According to DFT-r2SCAN, θ-CuAl$_2$ (101)[010] STGB containing Sn substituted for Cu (segregant areal density 1.08 nm^-2) (remark: a lower structure of the clean boundary exists) has a minimum Sn–Cu separation of 2.59 Å, a minimum Sn–Al separation of 2.69 Å, a Bader charge of the Sn solute of -1.01 e and an expansion normal to the boundary relative to the clean boundary of 0.21 Å.